Task: estimate the Stillinger-Weber (force field) result for Zn5Se2Te3 in I-4m2.
Answer: volume 26 Å³ per atom

Q: What does PBE give for AgInOS in P3m1?
A: The lattice constant a is 3.775 Å, the c-axis length is 6.543 Å, the D_calc is 5.569 g/cc, the mean nearest-neighbor separation is 2.336 Å, the smallest first-neighbour distance of oxygen is 2.236 Å and the largest O–ligand distance in the first coordination shell is 2.451 Å.

Task: estimate the PBE+D3(BJ) result for W3MoSe8 in Pmm2 (+1.5% uniaxial strain along [010]).
Answer: volume 20 Å³ per atom

Task: estimate the PW91 result for cubic BaSnO3 in Pm-3m.
Answer: theoretical bandgap 0.3 eV
When it is measured, the band gap is 3.1 eV (perovskite).

Q: What does SevenNet-l3i5 (machine-learned potential) give for Mn2OS in P2_1/m (-1.6% biaxial strain in the (100) plane) (remark: doubtful: it relaxed to a cell whose proportions differ from the given one's by over 8%)?
A: The volume is 15 Å³ per atom.

Task: estimate the PET-OMat-S+D3(BJ) (machine-learned potential) result for HgSnS3 in R-3.
Answer: wavenumber of the lowest-lying optical phonon at the Brillouin zone centre (negative if imaginary) 42.54 cm-1

Task: estimate the PBE+D3 result for In2Ga2PSbAs2 in C2 (at 4 GPa).
Answer: volume 25 Å³ per atom

Task: estimate the PBEsol result for Li2SiO3 in Cmc2_1.
Answer: CBM effective mass 0.55 m_e